Calculated properties

SrGeWO₆ (P312) by DFT (r2SCAN) -> average vibrational frequency of the strontium atoms 123 cm⁻¹, average vibrational frequency of the germanium atoms 266 cm⁻¹, average vibrational frequency of the tungsten atoms 179 cm⁻¹, average vibrational frequency of the oxygen atoms 469 cm⁻¹
BiLa₃O₇ (Cmcm) by DFT (r2SCAN) -> average vibrational frequency of the lanthanum atoms 129 cm⁻¹, average vibrational frequency of the bismuth atoms 162 cm⁻¹, average vibrational frequency of the oxygen atoms 354 cm⁻¹
TaSn2 (Fddd) by DFT (r2SCAN) -> average vibrational frequency of the tantalum atoms 134 cm⁻¹, average vibrational frequency of the tin atoms 110 cm⁻¹
C6H4HgN4S2 (C2/c) by r2SCAN+rVV10 -> average vibrational frequency of the mercury atoms 64 cm⁻¹, average vibrational frequency of the carbon atoms 809 cm⁻¹, average vibrational frequency of the nitrogen atoms 608 cm⁻¹, average vibrational frequency of the hydrogen atoms 1671 cm⁻¹, average vibrational frequency of the sulfur atoms 242 cm⁻¹
AlFeCo₂ (P4/mmm) by DFT (r2SCAN) -> average vibrational frequency of the cobalt atoms 227 cm⁻¹, average vibrational frequency of the iron atoms 244 cm⁻¹, average vibrational frequency of the aluminum atoms 320 cm⁻¹
Li16Ta2ON8 (R-3) by DFT (r2SCAN) -> average vibrational frequency of the lithium atoms 426 cm⁻¹, average vibrational frequency of the tantalum atoms 190 cm⁻¹, average vibrational frequency of the oxygen atoms 366 cm⁻¹, average vibrational frequency of the nitrogen atoms 482 cm⁻¹
Zn₃TeSe₂ (Cc) by r2SCAN+rVV10 -> average vibrational frequency of the zinc atoms 145 cm⁻¹, average vibrational frequency of the tellurium atoms 122 cm⁻¹, average vibrational frequency of the selenium atoms 160 cm⁻¹
CsCl-type LaIn (Pm-3m) by DFT (r2SCAN) -> average vibrational frequency of the lanthanum atoms 86 cm⁻¹, average vibrational frequency of the indium atoms 84 cm⁻¹
BeZnSi₂N₄ (I4̄) by DFT (r2SCAN) -> average vibrational frequency of the zinc atoms 215 cm⁻¹, average vibrational frequency of the beryllium atoms 546 cm⁻¹, average vibrational frequency of the silicon atoms 533 cm⁻¹, average vibrational frequency of the nitrogen atoms 660 cm⁻¹
D1a Ni₄Mo by DFT (r2SCAN) -> average vibrational frequency of the molybdenum atoms 186 cm⁻¹, average vibrational frequency of the nickel atoms 205 cm⁻¹
MoSmO₄F (P2₁/c) by DFT (r2SCAN) -> average vibrational frequency of the samarium atoms 138 cm⁻¹, average vibrational frequency of the molybdenum atoms 297 cm⁻¹, average vibrational frequency of the oxygen atoms 441 cm⁻¹, average vibrational frequency of the fluorine atoms 273 cm⁻¹
CdNdCsTe₃ (Cmcm) by r2SCAN+rVV10 -> average vibrational frequency of the cesium atoms 52 cm⁻¹, average vibrational frequency of the neodymium atoms 93 cm⁻¹, average vibrational frequency of the cadmium atoms 96 cm⁻¹, average vibrational frequency of the tellurium atoms 95 cm⁻¹
copper aluminum ditelluride (Pm) by r2SCAN+rVV10 -> average vibrational frequency of the copper atoms 100 cm⁻¹, average vibrational frequency of the aluminum atoms 267 cm⁻¹, average vibrational frequency of the tellurium atoms 101 cm⁻¹
YScOSe2 (P4/nmm) by DFT (r2SCAN) -> average vibrational frequency of the yttrium atoms 176 cm⁻¹, average vibrational frequency of the scandium atoms 194 cm⁻¹, average vibrational frequency of the oxygen atoms 437 cm⁻¹, average vibrational frequency of the selenium atoms 129 cm⁻¹
IrSrBa₃O₆ (R3̄c) by DFT (r2SCAN) -> mean vibrational frequency 249 cm⁻¹, Debye temperature from the mean phonon frequency 478 K, widest phononic band gap 13 cm⁻¹, vibrational zero-point energy 46.4 meV per atom, specific heat c_v at 298 K 0.301 kJ/(kg K)
CsK2Sc(PO4)2 (P-3m1) by DFT (r2SCAN) -> average vibrational frequency of the cesium atoms 70 cm⁻¹, average vibrational frequency of the potassium atoms 133 cm⁻¹, average vibrational frequency of the scandium atoms 288 cm⁻¹, average vibrational frequency of the phosphorus atoms 643 cm⁻¹, average vibrational frequency of the oxygen atoms 472 cm⁻¹
Sc₁₁Ge₁₀ (I4/mmm) by DFT (r2SCAN) -> average vibrational frequency of the scandium atoms 195 cm⁻¹, average vibrational frequency of the germanium atoms 152 cm⁻¹
AlCu₂YSr₂O₇ (Ima2) by DFT (r2SCAN) -> average vibrational frequency of the strontium atoms 136 cm⁻¹, average vibrational frequency of the yttrium atoms 171 cm⁻¹, average vibrational frequency of the copper atoms 224 cm⁻¹, average vibrational frequency of the aluminum atoms 477 cm⁻¹, average vibrational frequency of the oxygen atoms 397 cm⁻¹
RbNdW2O8 (C2/c) by DFT (r2SCAN) -> average vibrational frequency of the rubidium atoms 91 cm⁻¹, average vibrational frequency of the neodymium atoms 142 cm⁻¹, average vibrational frequency of the tungsten atoms 201 cm⁻¹, average vibrational frequency of the oxygen atoms 460 cm⁻¹
EuLi₂SiO₄ (P3₁21) by DFT (r2SCAN) -> mean vibrational frequency 425 cm⁻¹, Debye temperature from the mean phonon frequency 815 K, widest phononic band gap 218 cm⁻¹, vibrational zero-point energy 79.0 meV per atom, specific heat c_v at 298 K 0.544 kJ/(kg K)
eulytine-type bismuth germanate by DFT (r2SCAN) -> average vibrational frequency of the bismuth atoms 108 cm⁻¹, average vibrational frequency of the germanium atoms 299 cm⁻¹, average vibrational frequency of the oxygen atoms 420 cm⁻¹
Sr₆CaSnB₆O₁₈ (R3̄) by DFT (r2SCAN) -> average vibrational frequency of the strontium atoms 134 cm⁻¹, average vibrational frequency of the calcium atoms 226 cm⁻¹, average vibrational frequency of the tin atoms 218 cm⁻¹, average vibrational frequency of the boron atoms 895 cm⁻¹, average vibrational frequency of the oxygen atoms 469 cm⁻¹
Cr₄FeCuSe₈ (F4̄3m) by DFT (r2SCAN) -> mean vibrational frequency 176 cm⁻¹, Debye temperature from the mean phonon frequency 337 K, widest phononic band gap 13 cm⁻¹, vibrational zero-point energy 32.7 meV per atom, specific heat c_v at 298 K 0.340 kJ/(kg K)
hexagonal cesium nickel fluoride (P6₃/mmc) by r2SCAN+U -> average vibrational frequency of the cesium atoms 58 cm⁻¹, average vibrational frequency of the nickel atoms 235 cm⁻¹, average vibrational frequency of the fluorine atoms 273 cm⁻¹
gold(I) cyanide (P6mm) by r2SCAN+rVV10 -> average vibrational frequency of the gold atoms 93 cm⁻¹, average vibrational frequency of the carbon atoms 737 cm⁻¹, average vibrational frequency of the nitrogen atoms 623 cm⁻¹
SrVO₅P (C2/c) by r2SCAN+U -> average vibrational frequency of the strontium atoms 139 cm⁻¹, average vibrational frequency of the vanadium atoms 281 cm⁻¹, average vibrational frequency of the phosphorus atoms 636 cm⁻¹, average vibrational frequency of the oxygen atoms 486 cm⁻¹
ZnGeF₄ (P1̄) by r2SCAN+rVV10 -> average vibrational frequency of the zinc atoms 177 cm⁻¹, average vibrational frequency of the germanium atoms 173 cm⁻¹, average vibrational frequency of the fluorine atoms 280 cm⁻¹
AuRbCsSb (P2₁/m) by r2SCAN+rVV10 -> average vibrational frequency of the cesium atoms 51 cm⁻¹, average vibrational frequency of the rubidium atoms 70 cm⁻¹, average vibrational frequency of the gold atoms 64 cm⁻¹, average vibrational frequency of the antimony atoms 102 cm⁻¹
PtPdSr₂O₆ (R3̄) by DFT (r2SCAN) -> average vibrational frequency of the strontium atoms 143 cm⁻¹, average vibrational frequency of the palladium atoms 228 cm⁻¹, average vibrational frequency of the platinum atoms 177 cm⁻¹, average vibrational frequency of the oxygen atoms 375 cm⁻¹
Ni2GaSe2S (Cc) by DFT (r2SCAN) -> average vibrational frequency of the nickel atoms 159 cm⁻¹, average vibrational frequency of the gallium atoms 175 cm⁻¹, average vibrational frequency of the selenium atoms 164 cm⁻¹, average vibrational frequency of the sulfur atoms 286 cm⁻¹
copper tetraborate (Cmcm) by DFT (r2SCAN) -> average vibrational frequency of the copper atoms 217 cm⁻¹, average vibrational frequency of the boron atoms 840 cm⁻¹, average vibrational frequency of the oxygen atoms 621 cm⁻¹
MoVF₆ (R3̄) by r2SCAN+U -> average vibrational frequency of the vanadium atoms 326 cm⁻¹, average vibrational frequency of the molybdenum atoms 231 cm⁻¹, average vibrational frequency of the fluorine atoms 306 cm⁻¹